Calculated properties

Formula & Symmetry & Case & Functional & Result \\
\hline
Sc2YLaO6 & Pm, no. 6 & at 4.5 GPa & PBE & maximum first-shell bond length around scandium 2.381 angstrom; volume change -4.134 % \\
ScVSiGe & Pmc21 & - & PBEsol & maximum first-shell bond length around scandium 2.853 angstrom \\